Calculated properties

rhombohedral ordered Sn0.5Ge0.5Te in R-3m (uniaxial strain ∥ [11-20]: +2%) was studied in GGA-PBEsol, where its energy relative to the unstrained structure equals 2.262 meV atom⁻¹ and its uniaxial stress (+ tensile, − compressive) equals 1.243 GPa.
Within PET-MAD-S 1.6 (machine-learned potential), trigonal ordered Al0.5Ga0.5P in P3m1 ((0001)-plane biaxial strain: -1%) is found to have an energy relative to the unstrained structure of 2.469 meV atom⁻¹ and an average in-plane stress (tensile positive) of -1.966 GPa.
Within SevenNet-l3i5+D3(BJ) (machine-learned potential), an atomically thin sheet of ordered GaTe0.5Se0.5 (uniaxial strain of +2% in the sheet plane, transverse to the shortest primitive vector, no Poisson relaxation) is found to have an energy relative to the unstrained structure of 1.861 meV atom⁻¹ and a uniaxial stress (tension positive) of 0.890 N/m.
Within PET-OMat-S (machine-learned potential), orthorhombic ordered W0.5Mo0.5N in Imm2 ((001)-plane biaxial strain: +3.6%) is found to have an energy relative to the unstrained structure of 50.78 meV atom⁻¹ and an average in-plane stress (tensile positive) of 21.43 GPa.
Within r²SCAN, hexagonal Ta2NbC3 in P-6m2 (uniaxial strain ∥ [0001]: -2%) (remark: doubtful: the k-mesh, or the interpolation on it, may be too coarse) is found to have an energy relative to the unstrained structure of 9.503 meV atom⁻¹ and a uniaxial stress (+ tensile, − compressive) of -12.96 GPa.
rhombohedral Mg2TiGeO6 in R3 ((0001)-plane biaxial strain: -1.6%) was studied in MACE-MPA-0 (machine-learned potential), where its energy relative to the unstrained structure equals 6.627 meV atom⁻¹ and its average in-plane stress (tensile positive) equals -6.502 GPa.
rhombohedral ordered Sn0.25Ge0.75 in R3m ((11-20)-plane biaxial strain: +1%) was studied in PET-MAD-S 1.6 (machine-learned potential), where its energy relative to the unstrained structure equals 1.794 meV atom⁻¹ and its average in-plane stress (tensile positive) equals 1.059 GPa.
Within Tersoff (force field), 4H-Ge ((10-10)-plane biaxial strain: -1.5%) is found to have an energy relative to the unstrained structure of 5.774 meV atom⁻¹ and an average in-plane stress (tensile positive) of -2.782 GPa.
Within SevenNet-0 (machine-learned potential), rhombohedral RuCo2NiSi8 in R3m (uniaxial strain ∥ [11-20]: -1.5%) is found to have an energy relative to the unstrained structure of 0.281 meV atom⁻¹ and a uniaxial stress (+ tensile, − compressive) of -0.408 GPa.
Within rigid-ion Morse (force field), orthorhombic ordered Zr0.5Ti0.5O2 in Pmn2_1 ((001)-plane biaxial strain: -1.5%) is found to have an energy relative to the unstrained structure of 5.774 meV atom⁻¹ and an average in-plane stress (tensile positive) of -5.352 GPa.
Within GGA-PBE, trigonal ordered Hg0.5Zn0.5Se in P3m1 ((10-10)-plane biaxial strain: +1.6%, cell clamped out of plane) is found to have an energy relative to the unstrained structure of 4.026 meV atom⁻¹ and an average in-plane stress (tensile positive) of 1.686 GPa.
AgGaSn in I4mm (+1% biaxial strain in the (001) plane) was studied in MACE-MPA-0 (machine-learned potential), where its energy relative to the unstrained structure equals 0.546 meV atom⁻¹ and its average in-plane stress (tensile positive) equals 0.390 GPa.
orthorhombic Ta2O5 in Cmmm ((001)-plane biaxial strain: +4.5%) was studied in PET-MAD-S 1.6 (machine-learned potential), where its energy relative to the unstrained structure equals 84.75 meV atom⁻¹ and its average in-plane stress (tensile positive) equals 19.99 GPa.
monoclinic Al2B3N5 in C2 ((001)-plane biaxial strain: +3%, cell clamped out of plane) was studied in PET-OMAD-S (machine-learned potential), where its energy relative to the unstrained structure equals 26.97 meV atom⁻¹ and its average in-plane stress (tensile positive) equals 18.02 GPa.
trigonal ordered Ga0.5Al0.5N in P3m1 ((0001)-plane biaxial strain: +0.75%) was studied in MACE-MPA-0+D3(BJ) (machine-learned potential), where its energy relative to the unstrained structure equals 1.618 meV atom⁻¹ and its average in-plane stress (tensile positive) equals 3.095 GPa.
tetragonal Sr2ScNbO6 in I4/m (uniaxial strain ∥ [100]: +1.5%) was studied in WC, where its energy relative to the unstrained structure equals 1.954 meV atom⁻¹ and its uniaxial stress (+ tensile, − compressive) equals 3.193 GPa.
orthorhombic ordered Ta0.5Nb0.5P in Imm2 ((010)-plane biaxial strain: -2%) was studied in GGA-PBEsol, where its energy relative to the unstrained structure equals 13.28 meV atom⁻¹ and its average in-plane stress (tensile positive) equals -6.674 GPa.
trigonal ordered In0.5Al0.5N in P3m1 (uniaxial strain ∥ [0001]: +0.5%) was studied in PET-MAD-S 1.6 (machine-learned potential), where its energy relative to the unstrained structure equals 0.301 meV atom⁻¹ and its uniaxial stress (+ tensile, − compressive) equals 1.464 GPa.
cuprite (Cu2O) ((001)-plane biaxial strain: +0.8%) was studied in GGA-PBEsol, where its energy relative to the unstrained structure equals 0.107 meV atom⁻¹ and its average in-plane stress (tensile positive) equals 0.324 GPa.
Within SevenNet-0 (machine-learned potential), MnFePtPd in Cmmm (+2% biaxial strain in the (001) plane) (remark: doubtful: it relaxed to a cell whose proportions differ from the given one's by over 8%) is found to have an energy relative to the unstrained structure of 13.57 meV atom⁻¹ and an average in-plane stress (tensile positive) of 7.464 GPa.
Within SevenNet-l3i5 (machine-learned potential), orthorhombic Si3CGe2 in Imm2 ((001)-plane biaxial strain: +3%) (remark: doubtful: it relaxed to a cell whose proportions differ from the given one's by over 8%) is found to have an energy relative to the unstrained structure of 11.12 meV atom⁻¹ and an average in-plane stress (tensile positive) of 3.303 GPa.
rhombohedral ZnBi2SnO6 in R3 (uniaxial strain ∥ [11-20]: +0.5%) was studied in GGA-PBEsol, where its energy relative to the unstrained structure equals 0.067 meV atom⁻¹ and its uniaxial stress (+ tensile, − compressive) equals 0.392 GPa.
Within PET-OMat-S (machine-learned potential), AlB2-type VB2 in P6/mmm (uniaxial strain ∥ [1-100]: +0.8%) is found to have an energy relative to the unstrained structure of 0.963 meV atom⁻¹ and a uniaxial stress (+ tensile, − compressive) of 4.851 GPa.
Within MACE-MPA-0 (machine-learned potential), orthorhombic MgInAlO4 in Imma ((001)-plane biaxial strain: -2.25%) is found to have an energy relative to the unstrained structure of 8.021 meV atom⁻¹ and an average in-plane stress (tensile positive) of -5.070 GPa.